Simulation summary

r2SCAN run on Hf1 Mg1 Pt1 Zn1 (F-43m) finished: formation energy per atom = -0.7 eV/atom
PET-OMAD-S (machine-learned potential) run on Ge1 Rh1 Te1 (Pbca) finished: formation energy per atom = -0.5 eV/atom
HSE06 run on Fe2Sc4SiGe3 (Cm) (remark: doubtful: it includes the strain energy of another functional's geometry) finished: formation energy per atom = -0.6 eV/atom
HSE06 run on Ir1 La3 Ni2 Zn3 (P-62m) (remark: doubtful: it includes the strain energy of another functional's geometry) finished: formation energy per atom = -0.5 eV/atom
vdW-DF3-opt2 run on Hf1 S1 Se1 (Cm), two-dimensional (2D) nanosheet, 1 layer thick finished: formation energy per atom = -1.5 eV/atom
LAK run on La4Po3Te (Pm-3m) (remark: doubtful: it includes the strain energy of another functional's geometry) finished: formation energy per atom = -1.4 eV/atom
PBEsol run on Ge1 In1 Te3 (P21/m) finished: formation energy per atom = -0.1 eV/atom
r2SCAN run on Ag3 Au1 Ca2 Ge2 S4 Se4 (P2) finished: formation energy per atom = -0.8 eV/atom
r2SCAN run on AlTa2W5 (Pm) finished: formation energy per atom = 0.0 eV/atom
MACE-MPA-0 (machine-learned potential) run on Nb1 Sn2 (I4/mcm) finished: formation energy per atom = -0.1 eV/atom
WC run on La4 O9 Sr3 (R3) (remark: doubtful: it includes the strain energy of another functional's geometry) finished: formation energy per atom = -3.2 eV/atom
vdW-DF3-opt1 run on ZrSHBr (R3m) (remark: doubtful: it includes the strain energy of another functional's geometry) finished: formation energy per atom = -1.5 eV/atom
PBEsol run on Mo1 O6 Y3 (R-3) finished: formation energy per atom = -3.1 eV/atom
LDA run on Mn5Al8 (R3m) (remark: doubtful: it includes the strain energy of another functional's geometry) finished: formation energy per atom = -0.2 eV/atom; vs experimental value: formation enthalpy -40.8 kcal/mol (298 K)
PBEsol run on Co3 Ni2 Pt1 (P3m1) finished: formation energy per atom = 0.1 eV/atom
LDA run on CaTl3 (Pm-3m) (remark: doubtful: it includes the strain energy of another functional's geometry) finished: formation energy per atom = -0.3 eV/atom